Computed values

When Zn₂GaAl [C2/m] is calculated with LDA, the density of states within about 0.2 eV of the Fermi energy is 0.282 states/eV per atom and the Fermi-surface average of vF is 13.87 10⁵ m/s.
When In3Al2AsSb4 [R3m] (+2% biaxial strain in the (10-10) plane) is calculated with PBEsol, the mean atomic volume is 32 Å^3/atom.
When W4Ag [I4/mmm] is calculated with LDA (VWN), the density of states within about 0.2 eV of the Fermi energy is 0.898 states/eV per atom.
We ran HSE06 on BaCaAu₄Si₄ [Cmmm] and found that its heat of formation is -0.4 eV per atom.
We ran PBEsol on BaTa₂O₆ [C2/m] (remark: without LO-TO splitting) and found that its ω_max(Γ) is 835 1/cm.
We ran rev-vdW-DF2 on InAl₄P₅ [R3m] and found that its computed direct band gap is 1.889 eV.
We ran PBEsol on Pb₆CdSe₇ [I4/mmm] (biaxially strained by -1% in the (110) plane) and found that its mean atomic volume is 27 Å^3/atom.
When AuGaSn [F4̄3m] is calculated with PBEsol, the θD^el is 139.6 K.
When Ge3TiO8 [Pmmm] is calculated with r²SCAN, the mean atomic volume is 10 Å^3/atom.
When Mg3ZnO4 [P4/mmm] (-3% uniaxial strain along [100]) is calculated with r²SCAN, the mean atomic volume is 9 Å^3/atom.
We ran PBEsol on Mg₅SSe₄ [Immm] (external pressure of 4 GPa) and found that its computed direct band gap is 1.871 eV.
We ran PBEsol on HSE06 bands with spin–orbit coupling on Sc2InAlN4 [C2/m] (-1.6% uniaxial strain along [100]) and found that its 300 K electron mobility averaged over x, y and z is 159.0 cm2/V·s, its electron mobility parallel to the applied stress at 300 K is 137.9 cm2/V·s, its average μe perpendicular to the stress direction at T = 300 K is 169.5 cm2/V·s and its μh along the stress axis at 300 K is 168.0 cm2/V·s.
When Cu₂GeTe₃ [Imm2] is calculated with optB88-vdW, the density of states within about 0.2 eV of the Fermi energy is 0.184 states/eV per atom.
When CaCo₂Si₂ [I4/mmm] (uniaxially strained by +1% along [110]) is calculated with MACE-MPA-0 (machine-learned potential) (remark: without LO-TO splitting), the ω_max(Γ) is 333 1/cm.
We ran GW (G₀W₀@PBEsol) on Sr2TiO4 [Pbam] (on the lattice of Sr2HfO4) and found that its computed direct band gap is 4.448 eV.
We ran r²SCAN on V₂WIn [P4/mmm] (using the Ti₂WIn cell parameters) (remark: doubtful; without LO-TO splitting) and found that its ω_max(Γ) is 248 1/cm.